First-principles data

Crystal & Space group & Theory & Remark & Energy of mixing from CaBi and PtBi in the P63/mmc structure [meV/atom] \\
\hline
Bi₃Ca₂Pt & R32 & BEEF-vdW & doubtful: the cell and its end members may not have kept one structure & 76.20 \\